Calculated properties

Compound, Symmetry, Method, Remark, Heat of formation [eV/atom]
Fr4K2I3Cl3, #164, r²SCAN, -, -1.97
Ru5Co7, P3m1, BEEF-vdW, doubtful: it includes the strain energy of another functional's geometry, 0.15
Mg2Ir2Al, #71, PET-MAD-S 1.6 (machine-learned potential), -, -0.53
Nb4SeS7, #156, DFT-LDA, doubtful: it includes the strain energy of another functional's geometry, -1.11
YbAl2Si2, #164, PET-OMat-S (machine-learned potential), doubtful: it relaxed to a cell whose proportions differ from the given one's by over 8%, -0.34
Mg2Pd3Sn, #164, AM05, doubtful: it includes the strain energy of another functional's geometry, -0.69
SrLaTeSe, #160, r²SCAN, -, -2.07
SrAg2TeS, #63, AM05, doubtful: it includes the strain energy of another functional's geometry, -0.69
PbGe2F6, #12, r2SCAN+rVV10, -, -2.34
Sc4AuSe3, P2/c, r²SCAN, -, -1.57
SrCaZn2O4, #31, GGA-PBEsol, -, -2.20
SrPbTi6O14, #6, DFT-LDA, doubtful: it includes the strain energy of another functional's geometry, -3.24
Hf4GeSi, #124, TM, doubtful: it includes the strain energy of another functional's geometry, -0.83
Y2Mn3FeGe4, #21, r²SCAN, doubtful: it includes the strain energy of another functional's geometry, -0.50
YSO, #64, DFT-LDA, doubtful: it includes the strain energy of another functional's geometry, -2.96
K5LiSbAs, R3m, GGA-PBEsol, -, -0.39
Ba3Ga2, #15, GGA-PBEsol, -, -0.34
Pd6InSn7, #8, GGA-PBEsol, -, -0.48
Cu2TeCl6, #148, SevenNet-0+D3(BJ) (machine-learned potential), -, -0.64
Hf2ZrFe6Al3, #71, optB88-vdW, doubtful: it includes the strain energy of another functional's geometry, -0.41
Au2Ni3Sn2, R-3m, HSE, doubtful: it includes the strain energy of another functional's geometry, -0.13
SnGeSe4, #112, r²SCAN, -, -0.34
MgYPd5As2, #123, r²SCAN, -, -0.77
RhNbO4, #13, DFT-LDA, doubtful: it includes the strain energy of another functional's geometry, -2.11